DFT results

P substituting for C in LaPt2B2C (space group I4/mmm) (1 in 5) was studied in HSE06, where its substitution energy equals 0.69 eV.
Cs replacing Ba in trigonal Ba2 Sn3 Zn6 (space group P31m) (1 out of 6) was studied in PET-OMat-S (machine-learned potential), where its substitution energy equals 1.78 eV.
Ta substituting for Mo in A15 Mo3Si (space group Pm-3n) (1 in 24) was studied in HSE06 (remark: doubtful: it includes the strain energy of another functional's geometry), where its substitution energy equals -0.37 eV.
Within PBEsol+D3, Ge replacing Zn in sphalerite ZnSe (1 out of 16) (remark: doubtful: it includes the strain energy of another functional's geometry) is found to have a substitution energy of 1.70 eV.
Within MACE-MPA-0 (machine-learned potential), Zn replacing Cu (11-fold site) in triclinic Ba1 Cu8 P4 (space group P-1) (1 out of 16) is found to have a substitution energy of 0.14 eV.
C replacing N (site 3 of 4) in rhombohedral Al3 Ga2 N4 P1 (space group R3m) (1 out of 12) was studied in r2SCAN+D4+SOC, where its substitution energy equals 1.76 eV.
Within vdW-DF2, Sb replacing P (4-fold site) in CaBe2Ge2-type ThCo2P2 (1 out of 12) is found to have a substitution energy of 2.32 eV.
Within PET-OMAD-S (machine-learned potential), As replacing Sn in hexagonal Sn1 Y1 Zn1 (space group P63/mmc) (1 out of 12) is found to have a substitution energy of -0.22 eV.
Within PET-OMat-S+D3(BJ) (machine-learned potential), As replacing Te in orthorhombic Rb2 Te2 Zn1 (space group Ibam) (1 out of 12) is found to have a substitution energy of 1.80 eV.
W replacing Zr in tetragonal Si2 Ta2 Zr1 (space group P4/mbm) (1 out of 6) was studied in HSE06 (remark: doubtful: it includes the strain energy of another functional's geometry), where its substitution energy equals 1.86 eV.
Within r2SCAN+rVV10, Pb replacing Sb in a sheet of Sb1 Sc1 Se3 (1 out of 4) is found to have a substitution energy of -0.17 eV.
Within PET-MAD-S 1.6 (machine-learned potential), Si replacing As (site 3 of 7) in monoclinic Al2 As7 Ga1 In4 (space group Cm) (1 out of 21) is found to have a substitution energy of 1.62 eV.
Pb substituting for Al in Ga2AlPAs2 (space group C2) (1 in 6) was studied in HSE06 (remark: doubtful: it includes the strain energy of another functional's geometry), where its substitution energy equals 2.67 eV.
Within MACE-MPA-0 (machine-learned potential), La replacing Y (5-fold site) in orthorhombic C5 Y4 (space group Pbam) (1 out of 16) is found to have a substitution energy of 0.57 eV.
Within r2SCAN, Ga replacing Ge in orthorhombic Bi2 Ge2 Mg1 Pt7 (space group Fmmm) (1 out of 4) is found to have a substitution energy of 0.19 eV.
Cu replacing Ag in tetragonal Ag1 Ga2 Se4 (space group P-42m) (1 out of 4) was studied in vdW-DF3-opt2 (remark: doubtful: it includes the strain energy of another functional's geometry), where its substitution energy equals -0.26 eV.